{"formula": "MnNbHf2", "sg": "P4/mmm", "xc": "r2SCAN meta-GGA", "plasma frequency [eV]": 4.35, "rms Fermi velocity [×10⁵ m/s]": 3.52, "resistivity times mean free path [×10⁻¹⁶ Ω m²]": 9.64, "lowest plasma frequency [eV]": 2.43, "highest plasma frequency [eV]": 5.04, "resistivity times mean free path along best axis [×10⁻¹⁶ Ω m²]": 7.30}
{"formula": "GaHo", "sg": "Cmcm", "xc": "r2SCAN meta-GGA", "plasma frequency [eV]": 3.29, "rms Fermi velocity [×10⁵ m/s]": 4.22, "resistivity times mean free path [×10⁻¹⁶ Ω m²]": 20.2, "lowest plasma frequency [eV]": 2.69, "highest plasma frequency [eV]": 3.81, "resistivity times mean free path along best axis [×10⁻¹⁶ Ω m²]": 14.9}
{"formula": "SnCuGd", "sg": "P63mc", "xc": "r2SCAN meta-GGA", "plasma frequency [eV]": 1.67, "rms Fermi velocity [×10⁵ m/s]": 4.78, "resistivity times mean free path [×10⁻¹⁶ Ω m²]": 97.4, "lowest plasma frequency [eV]": 1.22, "highest plasma frequency [eV]": 1.85, "resistivity times mean free path along best axis [×10⁻¹⁶ Ω m²]": 83.9}
{"formula": "LaCu2As2", "sg": "P4/nmm", "xc": "r2SCAN meta-GGA", "plasma frequency [eV]": 4.16, "rms Fermi velocity [×10⁵ m/s]": 8.09, "resistivity times mean free path [×10⁻¹⁶ Ω m²]": 26.3, "lowest plasma frequency [eV]": 1.07, "highest plasma frequency [eV]": 5.04, "resistivity times mean free path along best axis [×10⁻¹⁶ Ω m²]": 18.4}